Simulation summary

Fe<sub>5</sub>N<sub>4</sub> in R3m by DFT (r2SCAN) => net magnetization 0.0 μB/atom
KCuCoS<sub>2</sub> in Cccm by DFT (r2SCAN) => net magnetization 0.0 μB/atom
FeO(OH) in P2<sub>1</sub>2<sub>1</sub>2<sub>1</sub> by DFT (PBE) => net magnetization 0.0 μB/atom
CsNaMoO<sub>4</sub> in Pna2<sub>1</sub> by r²SCANh => net magnetization 0.0 μB/atom